Computed values

Calculations on the Wulff shape of α-PbO2-type (Pbcn) GeO2 (with water at a chemical potential of -1.0 eV from a free molecule's energy at 0 K, built from the faces (001), (100), (110)) with r2SCAN+rVV10 (remark: not checked against measurements) yield a fraction of the total facet area that is (110) of 76 %, a fraction of the total facet area that is (001) of 24 % and a fraction of the total facet area that is (100) of 0.0 %.